First-principles data

We ran GGA-PBEsol on a neutral Tl vacancy in Cu2TlTe2 in I4/mmm (25-atom cell, from the pure elements) and found that its defect formation enthalpy ΔH_f is 0.50 eV.
We ran MS2 on a neutral Ti vacancy in TiTaNbC3 in P3m1 (24-atom cell, from the pure elements) (remark: doubtful: it includes the strain energy of another functional's geometry) and found that its defect formation enthalpy ΔH_f is 6.61 eV.
When neutral carbon on the silicon site in zinc-blende SiC (supercell of 54 atoms, under carbon-rich conditions) is calculated with LDA (remark: doubtful: it includes the strain energy of another functional's geometry), the defect formation enthalpy ΔH_f is 3.34 eV.
When a neutral vacant germanium site in trigonal GeSi2C2Sn in P3m1 (24-atom cell, μ_i = μ_i(pure element)) is calculated with PBE+D3(BJ) (remark: doubtful: it includes the strain energy of another functional's geometry), the defect formation enthalpy ΔH_f is 0.56 eV.
When a neutral vacant zinc site in trigonal BeZnSe2 in P3m1 (36-atom cell, μ_i = μ_i(pure element)) is calculated with GGA-PBEsol, the defect formation enthalpy ΔH_f is 2.80 eV.
When neutral tungsten on the molybdenum site in hexagonal MoWS4 in P-6m2 (24-atom cell, μ_i = μ_i(pure element)) is calculated with SevenNet-l3i5 (machine-learned potential) (remark: doubtful: it includes the strain energy of another functional's geometry), the defect formation enthalpy ΔH_f is 0.11 eV.
When a neutral O vacancy (4-fold site) in monoclinic HfO2 in P21/c (24-atom cell, O-rich) is calculated with GGA-PBEsol, the defect formation enthalpy ΔH_f is 6.57 eV.
When a neutral vacant nitrogen site in trigonal Ta4CN in P-3m1 (24-atom cell, μ_i = μ_i(pure element)) is calculated with GGA-PBEsol, the defect formation enthalpy ΔH_f is 3.56 eV.
When a neutral vacant oxygen site (site 3 of 6) in trigonal MgZn2O3 in P3m1 (36-atom cell, μ_i = μ_i(pure element)) is calculated with MACE-MPA-0 (machine-learned potential), the defect formation enthalpy ΔH_f is 4.78 eV.
We ran GGA-PBE on a neutral Pt-on-Se antisite (site 3 of 5) in a sheet of Pt3SSe5 (27-atom cell, from the pure elements) (remark: doubtful: it includes the strain energy of another functional's geometry) and found that its defect formation enthalpy ΔH_f is 1.84 eV.
When a neutral gallium interstitial in trigonal In3GaSe3S in P3m1 (32-atom cell, μ_i = μ_i(pure element)) is calculated with r²SCAN+D3(BJ), the defect formation enthalpy ΔH_f is 1.71 eV.
When a neutral chlorine interstitial in α-CsCl in Pm-3m (supercell of 32 atoms, under chlorine-rich conditions) is calculated with r²SCAN (remark: doubtful: it includes the strain energy of another functional's geometry), the defect formation enthalpy ΔH_f is 1.59 eV.
We ran LDA on a neutral Nb vacancy in TaNbMoSi6 in P2 (36-atom cell, from the pure elements) (remark: doubtful: it includes the strain energy of another functional's geometry) and found that its defect formation enthalpy ΔH_f is 3.86 eV.
When a neutral vacant sulfur site (next to 2 Hf and 1 Zr) in monoclinic HfZrS2Te2 in Pm (24-atom cell, μ_i = μ_i(pure element)) is calculated with PET-OMAD-S (machine-learned potential) (remark: doubtful: it includes the strain energy of another functional's geometry), the defect formation enthalpy ΔH_f is 3.48 eV.
When a neutral vacant aluminum site (site 5 of 5) in trigonal WMoAl10 in P312 (36-atom cell, μ_i = μ_i(pure element)) is calculated with r²SCAN (remark: doubtful: it includes the strain energy of another functional's geometry), the defect formation enthalpy ΔH_f is 2.17 eV.
We ran GGA-PBEsol on a neutral vacant aluminum site in rhombohedral LaYAl2O6 in R32 (40-atom cell, μ_i = μ_i(pure element)) and found that its defect formation enthalpy ΔH_f is 12.27 eV.
When a neutral selenium interstitial in trigonal W4Se7Te in P3m1 (36-atom cell, μ_i = μ_i(pure element)) is calculated with PET-OMat-S (machine-learned potential) (remark: doubtful: it includes the strain energy of another functional's geometry), the defect formation enthalpy ΔH_f is 3.37 eV.
We ran GGA-PBE on a neutral oxygen interstitial defect in cubic Laves phase YAl2 (supercell of 48 atoms, under yttrium-rich conditions) and found that its defect formation enthalpy ΔH_f is -3.47 eV.
We ran GGA-PBEsol on a neutral vacant lanthanum site in hexagonal La2O3 in P6/mmm ((0001) biaxial strain ε = +2%, 30-atom cell, La-rich limit) and found that its defect formation enthalpy ΔH_f is 10.52 eV.
When a neutral vacant gallium site (next to 2 N) in monoclinic Ga3AlN2P2 in Cm (32-atom cell, μ_i = μ_i(pure element)) is calculated with r²SCAN, the defect formation enthalpy ΔH_f is 3.64 eV.
When neutral calcium on the antimony site (site 1 of 3) in tetragonal Ca2AuAgSb4 in P-4m2 (32-atom cell, μ_i = μ_i(pure element)) is calculated with PW91 (remark: doubtful: it includes the strain energy of another functional's geometry), the defect formation enthalpy ΔH_f is -0.38 eV.
When a neutral La vacancy in LaSi2TaO8 in I-4m2 (48-atom cell, from the pure elements) is calculated with GGA-PBEsol, the defect formation enthalpy ΔH_f is 14.25 eV.
We ran GGA-PBEsol on a neutral vacant rubidium site (next to 4 Br and 2 I) in tetragonal Rb2BrI in P4/mmm (32-atom cell, μ_i = μ_i(pure element)) and found that its defect formation enthalpy ΔH_f is 4.57 eV.
We ran r²SCAN on a neutral vacant selenium site (6-fold site) in tetragonal BaSe3 in P-421m (supercell of 32 atoms, under selenium-rich conditions) and found that its defect formation enthalpy ΔH_f is 0.89 eV.
We ran PW91 on a neutral vacant nitrogen site in B1 HfN (supercell of 32 atoms, under nitrogen-rich conditions) (remark: doubtful: it includes the strain energy of another functional's geometry) and found that its defect formation enthalpy ΔH_f is 3.16 eV.
We ran MACE-MPA-0 (machine-learned potential) on a neutral oxygen interstitial in orthorhombic SnO in Pmn21 ((010) biaxial strain ε = +2.4%, 32-atom cell, Sn-rich limit) (remark: doubtful: it includes the strain energy of another functional's geometry) and found that its defect formation enthalpy ΔH_f is 1.26 eV.
We ran GGA-PBEsol on a neutral vacant nitrogen site (next to 6 Ti) in trigonal ZrTi2N3 in P-3m1 (24-atom cell, μ_i = μ_i(pure element)) (remark: doubtful: it includes the strain energy of another functional's geometry) and found that its defect formation enthalpy ΔH_f is 3.47 eV.
We ran r²SCAN+rVV10 on a neutral vacant selenium site (6-fold site) in rhombohedral Sb2Se3 (supercell of 35 atoms, under selenium-rich conditions) (remark: doubtful: it includes the strain energy of another functional's geometry) and found that its defect formation enthalpy ΔH_f is 1.83 eV.
When a neutral vacant zinc site in chalcopyrite ZnGeAs2 (32-atom cell, μ_i = μ_i(pure element)) is calculated with PET-OMAD-S+D3(BJ) (machine-learned potential), the defect formation enthalpy ΔH_f is 1.51 eV.
When a neutral nitrogen interstitial in trigonal Ga3Al3N5P in P3m1 (36-atom cell, μ_i = μ_i(pure element)) is calculated with r²SCAN, the defect formation enthalpy ΔH_f is -0.44 eV.
When neutral tin on the silicon site in orthorhombic SnSiO4 in Cmmm (+1% equibiaxial strain parallel to (001) ({001} of the underlying tetragonal lattice), 24-atom simulation cell, pure elements as reservoirs) is calculated with GGA-PBE (remark: doubtful: it includes the strain energy of another functional's geometry), the defect formation enthalpy ΔH_f is 3.38 eV.
When a neutral vacant tungsten site (site 1 of 2) in hexagonal W4MoN5 in P-6m2 (40-atom cell, μ_i = μ_i(pure element)) is calculated with GGA-PBE, the defect formation enthalpy ΔH_f is -2.73 eV.